Computed values

α-aluminum(III) oxide, Mg-on-Al substitution complexed with a C-on-Al substitution ($\mathrm{Mg_{Al}}$–$\mathrm{C_{Al}}$), defect charge -1, electron spin 1/2, point symmetry ~C1 by r2SCAN on HSE06 geometries -> net spin on all the Al atoms 0.04 electrons, net spin on all the C atoms 0.72 electrons, net spin on all the Mg atoms 0.00 electrons, net spin on all the O atoms 0.23 electrons